Simulation summary

## Cd₂SeTe (space group R3m, #160), -1% axial strain in the [0001] direction
bond-order (force field) results
strain energy per atom: 0.556 meV/atom
uniaxial stress (tension positive): -0.584 GPa

## ZrTiV2O8 (space group P1)
HSE06 results
heat of formation: -2.95 eV/atom

## AsBr₄La₄P (space group C2/m, #12)
rev-vdW-DF2 results
atomic volume: 32.1 Å3/atom

## FH₃K₂Mg (space group Immm, #71)
r²SCAN+D3(BJ) results
atomic volume: 15.1 Å3/atom

## Cu₄MgS₃Te₂ (space group R3m, #160)
HSEsol results
electronic DOS in a window of about ±0.2 eV centered on the Fermi energy: 0.561 states/eV per atom

## Ag₃SSe₃Ta (space group R3m, #160)
PBEsol results
atomic volume: 27.9 Å3/atom

## BeCd₂Se₄Zn (space group R3m, #160)
PBEsol results
atomic volume: 23.7 Å3/atom

## Ru₅Ti (space group Amm2, #38)
PBEsol results
electronic DOS in a window of about ±0.4 eV centered on the Fermi energy: 1.098 states/eV per atom
highest phonon frequency at q = 0 for the cell used in the calculation: 266.8 1/cm

## Mg2Y3Al (space group P-3m1)
r2SCAN results
electronic DOS in a window of about ±0.2 eV centered on the Fermi energy: 0.870 states/eV per atom
Drude plasma energy ħω_p averaged over directions: 3.162 eV
ħω_p,ab: 3.186 eV
c-axis Drude plasma frequency: 3.111 eV
product of resistivity and electron mean free path, averaged over directions: 18.65 10⁻¹⁶ Ω m²
in-plane ρλ product: 18.80 10⁻¹⁶ Ω m²

## LaTaO4 (space group I41/amd)
r2SCAN results
theoretical E_g: 5.01 eV

## Al₂InN₄Sc (space group R3m, #160)
PBEsol on HSE06 bands + SOC results
spherically averaged electron mobility μ_n (300 K): 146.7 cm²/Vs
ab-plane electron mobility μ_e at room temperature: 162.9 cm²/Vs
c-axis electron mobility μ_n (300 K): 114.2 cm²/Vs
mean electron mobility in the plane of strain at room temperature: 162.9 cm²/Vs
μ_n (300 K, normal to strain plane): 114.2 cm²/Vs
directionally averaged hole mobility at room temperature: 89.80 cm²/Vs

## Ge₂N₂O (space group Cmc2₁, #36)
LDA results
heat of formation: -0.79 eV/atom